DFT results

When rhombohedral Ba2 P1 Pd6 Si1 [R-3m, #166] is calculated with r2SCAN, the maximum ρλ over the transport axes is 33.2 ×10⁻¹⁶ Ω m².